Calculated properties

Q: What does transition-state theory on rev-vdW-DF2//r2SCAN+rVV10 give for the reaction [C2H3O2]* + Ru(dmpd)2 → dmpd* + [C2H3O2]Ru(dmpd) (Ru(dmpd)2 = bis(2,4-dimethylpentadienyl)ruthenium) at a full inhibitor layer of acetic acid (bound by AcOH + OH* → C2H3O2* + H2O; 3.4 per nm²) on amorphous SiO2 surface with an OH density of 4.1 nm⁻² (1.45 nm² supercell, gas pressure 10 Pa) (remark: not checked against measurements; a higher saddle may lie on the way; from a constrained structure, not a true saddle; one patch of a glass that a learned potential made; the slab has a lower form; with estimated vibrations)?
A: The log10 of the surface reaction rate constant relative to the adsorbed state, k in s⁻¹, T = 250 °C is -21.7.

Q: What does HSE06 on r2SCAN geometries give for a Zn atom (with a share of the trapped electrons; neighbours O at 1.87, 1.91 and 2.28 Å; nearest metal Ga at 2.51 Å; 1.9 Å from the defect) at an O vacancy holding one H (charge -1; as H on metal; the missing O was bonded to 2 Ga and 2 Zn; nearest metals Ga at 1.5 Å, Ga at 1.6 Å, Zn at 1.9 Å, Zn at 2.4 Å and Zn at 2.9 Å) in gallium zinc oxide (amorphous, 1 Ga per 1 Zn) (remark: such values missed their lab check; a learned potential made the glass; metals trap two of the electrons, and in HSE06 such forms are almost never as stable as charge +1)?
A: The nuclear quadrupole coupling constant C_Q of ⁶⁷Zn is 34.4 MHz and the quadrupolar asymmetry parameter η_Q is 0.44.